According to derived from diffusion Monte Carlo on cohesion (with LDA's fixed nodes, against r2SCAN), NaClF2 (C2/m, #12) has a lowering of the cohesive energy by diffusion Monte Carlo of 0.10 eV per atom. At the derived from diffusion Monte Carlo on cohesion (with LDA's fixed nodes, against r2SCAN) level, Be2NH (R-3m, #166) shows a lowering of the cohesive energy by diffusion Monte Carlo of 0.20 eV per atom. At the derived from diffusion Monte Carlo on cohesion (with LDA's fixed nodes, against r2SCAN+rVV10) level, ClO2F (Cm) shows a lowering of the cohesive energy by diffusion Monte Carlo of 0.32 eV per atom. According to derived from diffusion Monte Carlo on cohesion (with LDA's fixed nodes, against r2SCAN+rVV10), (H3O)I (R3m) has a lowering of the cohesive energy by diffusion Monte Carlo of 0.04 eV per atom. At the derived from diffusion Monte Carlo on cohesion (with LDA's fixed nodes, against r2SCAN+rVV10) level, cubic barium zirconate (Pm-3m, #221) shows a lowering of the cohesive energy by diffusion Monte Carlo of 0.17 eV per atom. At the derived from diffusion Monte Carlo on cohesion (with LDA's fixed nodes, against r2SCAN+rVV10) level, ScHS (P-6m2) shows a lowering of the cohesive energy by diffusion Monte Carlo of 0.22 eV per atom.